First-principles data

crystal  symmetry  system  functional  result
MgRuO4  P2/c  T = 600 K  DFT-r2SCAN  lattice thermal conductivity 4.1 W/(m K); isotopically pure lattice thermal conductivity 4.1 W/(m K); lattice thermal conductivity in 100 nm grains 3.5 W/(m K); lattice thermal diffusivity 1.1 mm²/s; isochoric heat capacity 3.55 MJ/(m³ K); heat capacity weighted anharmonic linewidth percent of frequency 4.5
Pd2CrO6  P-1  at 600 K  r2SCAN+rVV10  lattice thermal conductivity (a) 15 W/(m K); lattice thermal conductivity (b) 5.5 W/(m K); lattice thermal conductivity (c) 7.9 W/(m K)